According to HISS+SOC, the (1 1 0) face of cubic Rb₃Bi (6.3 Å film) (remark: doubtful: it includes the strain energy of another functional's geometry) has a surface energy of 0.14 J/m2.

According to HSE06 hybrid DFT, the (112̄0) face of ordered Hf₁.₅Zr₀.₅BiAs [P3m1, #156] (3.9 Å film) (remark: doubtful: it includes the strain energy of another functional's geometry) has a surface energy of 0.93 J/m2.

At the SevenNet-0 (machine-learned potential) level, the (1 0 1) face of V₅MnRu₄ [P4/mmm, #123] (11.5 Å film) shows a surface energy of 2.97 J/m2.

At the HSE06 hybrid DFT level, the (1 0 0) face of Fe₂TlS₂ [I4/mmm, #139] (7.3 Å film) (remark: doubtful: it includes the strain energy of another functional's geometry) shows a surface energy of 0.82 J/m2.

According to r2SCAN meta-GGA, the (1 0 0) face of In₂TiO₃ [Pnma, #62] (6.0 Å film) has a surface energy of 0.33 J/m2.

According to GGA-PBEsol, the (001) surface of NaTlO2 [I41/amd] (9.4 Å film) has a surface energy of 0.94 J/m2.

At the r2SCAN+SOC level, the (100) surface of HfPt3Pd4 [Immm] (9.8 Å film) (remark: doubtful: it includes the strain energy of another functional's geometry) shows a surface energy of 2.03 J/m2.

At the MACE-MPA-0 (machine-learned potential) level, the (1 0 0) face of YCo₂Si₂ [I4/mmm, #139] (3.8 Å film) shows a surface energy of 1.89 J/m2.

According to HSE06 hybrid DFT, the (1 0 0) face of PdCu₈ [I4/mmm, #139] (15.3 Å film) (remark: doubtful: it includes the strain energy of another functional's geometry) has a surface energy of 1.54 J/m2.

According to r2SCAN+SOC, the (1 1 0) face of TiIrZn₂ [F4̄3m, #216] (8.6 Å film) (remark: doubtful: the cells may differ in a second way, such as a distortion that only some of them made, so their differences needn't come from the stated change) has a surface energy of 1.69 J/m2.

At the PBEsol+SOC level, the (1 1 0) face of VNbO₄ [C2/m, #12] (3.7 Å film) (remark: doubtful: it includes the strain energy of another functional's geometry) shows a surface energy of 0.71 J/m2.

At the SevenNet-l3i5 (machine-learned potential) level, the (11-20) surface of InTeS2 [R-3m] (13.2 Å film) shows a surface energy of 0.16 J/m2.

At the r2SCAN+rVV10 level, the (100) surface of Y2Ge5 [Pmmn] (3.9 Å film) (remark: doubtful: it includes the strain energy of another functional's geometry) shows a surface energy of 1.01 J/m2.

According to r2SCAN meta-GGA, the (110) surface of Co5Si [P4/mmm] (5.4 Å film) (remark: doubtful: it includes the strain energy of another functional's geometry) has a surface energy of 2.14 J/m2.

At the rev-vdW-DF2 level, the (1 0 0) face of BaCuSe₂ [P4/nmm, #129] (9.1 Å film) (remark: doubtful: it includes the strain energy of another functional's geometry) shows a surface energy of 0.64 J/m2.

According to WC, the (1 0 0) face of ScGeO [P4/nmm, #129] (5.5 Å film) (remark: doubtful: it includes the strain energy of another functional's geometry) has a surface energy of 1.19 J/m2.

According to GGA-PBEsol, the (112̄0) face of AgRu [R3̄m, #166] (8.1 Å film) has a surface energy of 1.81 J/m2.

At the MACE-MPA-0 (machine-learned potential) level, the (10-11) surface of Hf4C3 [R-3m] (11.3 Å film) shows a surface energy of 2.93 J/m2.

At the HSE12s level, the (112̄0) face of ordered LaIn₀.₂₅Ga₀.₇₅ [R3̄m, #166] (8.0 Å film) (remark: doubtful: it includes the strain energy of another functional's geometry) shows a surface energy of 0.95 J/m2.

According to PET-OMAD-S+D3(BJ) (machine-learned potential), the (0 0 1) face of Sc₂InN₃ [Cmcm, #63] (4.5 Å film) has a surface energy of 1.60 J/m2.

According to GGA-PBEsol, the (101̄0) face of Ag₃ZnAl₆ [P3̄m1, #164] (7.6 Å film) has a surface energy of 0.88 J/m2.

At the MACE-MPA-0 (machine-learned potential) level, the (0 1 0) face of ordered MoSi₀.₅Ge₁.₅ [Cm, #8] (6.5 Å film) shows a surface energy of 1.97 J/m2.

According to r2SCAN+SOC, the (112̄0) face of Mg₄Pt₂GaSi [P6̄m2, #187] (8.6 Å film) (remark: doubtful: it includes the strain energy of another functional's geometry) has a surface energy of 1.21 J/m2.

According to r2SCAN+D3(BJ), the (001) surface of WSTe [F-43m] (10.2 Å film) has a surface energy of 0.64 J/m2.

At the EAM (force field) level, the (1 1 0) face of Fe₅Pt₂Pd₂Ni [P4mm, #99] (7.5 Å film) shows a surface energy of 2.09 J/m2.

According to HSE06 hybrid DFT, the (101̄0) face of Ca₂LaGa₆ [P6/mmm, #191] (12.7 Å film) (remark: doubtful: it includes the strain energy of another functional's geometry) has a surface energy of 1.22 J/m2.

At the r2SCAN+SOC level, the (1 1 0) face of Pt₂AuZn₃ [P4/mmm, #123] (6.0 Å film) (remark: doubtful: it includes the strain energy of another functional's geometry) shows a surface energy of 1.50 J/m2.

According to AM05, the (100) surface of SrPd2Si2 [I4/mmm] (10.7 Å film) (remark: doubtful: it includes the strain energy of another functional's geometry) has a surface energy of 1.19 J/m2.

At the MS-B86bl level, the (1 1 0) face of HfTiMoCo [F4̄3m, #216] (8.8 Å film) (remark: doubtful: it includes the strain energy of another functional's geometry) shows a surface energy of 2.41 J/m2.

According to r2SCAN+D3(BJ)-ATM, the (110) surface of Rh2ZnGe [P4/mmm] (4.2 Å film) has a surface energy of 1.68 J/m2.

At the GGA-PBEsol level, the (112̄0) face of ScMoC₂ [P6₃/mmc, #194] (7.8 Å film) shows a surface energy of 2.87 J/m2.

According to HSE06 hybrid DFT, the (001) surface of BeP2 [P41212] (4.2 Å film) has a surface energy of 0.80 J/m2.